Simulation summary

Cl-for-OH exchanged (6.9 nm⁻²) reconstructed amorphous InGaZnO4 with OH, recoil ejection of ZnCl from the surface, Zn at z_top − 1.70 Å (z_top = highest atom), ZnCl kicked as one unit along the outward normal with its shared ligands, bonded to the surface via 3 Zn-O, 1 Zn-Cl and 2 Cl-Zn, A = 1.16 nm², T = 0 K, 13.2 eV recoil, single trajectory | r2SCAN molecular dynamics (remark: a learned potential made the glass) | ZnCl kinetic energy perpendicular to the surface at 87.88 fs: 4.99 eV | ZnCl kinetic energy perpendicular to the surface at 104.1 fs: 3.94 eV | ZnCl kinetic energy perpendicular to the surface at 122.69 fs: 2.98 eV | ZnCl kinetic energy perpendicular to the surface at 147.45 fs: 2.04 eV | ZnCl kinetic energy perpendicular to the surface at 174.27 fs: 1.34 eV | ZnCl kinetic energy perpendicular to the surface at 208.25 fs: 1.07 eV